{"formula": "Y3Pd2In3(11-20) slab", "sg": "P-62m, #189", "xc": "r2SCAN", "surface formation energy [J m-2]": 1.18}
{"formula": "Li3GdSb2(01-11) slab", "sg": "P-3m1, #164", "xc": "r2SCAN", "surface formation energy [J m-2]": 0.56}
{"formula": "potassium hexafluorohafnate (K2HfF6)", "sg": "C2/c, #15", "case": "(001) face", "xc": "r2SCAN+rVV10", "surface formation energy [J m-2]": 0.54}
{"formula": "CaSi7N10(001) slab", "sg": "Pc, #7", "xc": "r2SCAN", "remark": "may be polar", "surface formation energy [J m-2]": 2.38}
{"formula": "ZrTi2Co3", "sg": "P4/mmm", "case": "(102) surface", "xc": "r2SCAN", "surface formation energy [J m-2]": 2.34}
{"formula": "Bi16GeO19(SO3)7(1-10) slab", "sg": "P1, #1", "xc": "r2SCAN", "surface formation energy [J m-2]": 0.45}
{"formula": "V5Si4(101) slab", "sg": "P41212, #92", "xc": "r2SCAN", "surface formation energy [J m-2]": 2.06}
{"formula": "TiV5C6", "sg": "C2/m", "case": "(131) surface", "xc": "r2SCAN", "surface formation energy [J m-2]": 1.43}
{"formula": "La2Sc2O5(031) slab", "sg": "Imma, #74", "xc": "r2SCAN+rVV10", "surface formation energy [J m-2]": 1.45}
{"formula": "RbVN2(101) slab", "sg": "I-42d, #122", "xc": "r2SCAN", "surface formation energy [J m-2]": 1.21}
{"formula": "Pd5Si(023) slab", "sg": "C2/m, #12", "xc": "r2SCAN", "surface formation energy [J m-2]": 1.48}
{"formula": "Ca3WO6", "sg": "P21/c", "case": "(11-3) surface", "xc": "r2SCAN", "surface formation energy [J m-2]": 1.18}
{"formula": "Ta4CoBe", "sg": "P4/mcc", "case": "(102) surface, no spin", "xc": "r2SCAN", "surface formation energy [J m-2]": 3.11}
{"formula": "La2AlGe2", "sg": "C2/c", "case": "(31-1) surface", "xc": "r2SCAN+rVV10", "surface formation energy [J m-2]": 1.06}
{"formula": "Sc6As2S(21-30) slab", "sg": "P-62m, #189", "xc": "r2SCAN", "surface formation energy [J m-2]": 1.10}
{"formula": "Hf2Ag(112) slab", "sg": "I4/mcm, #140", "xc": "r2SCAN+rVV10", "surface formation energy [J m-2]": 1.79}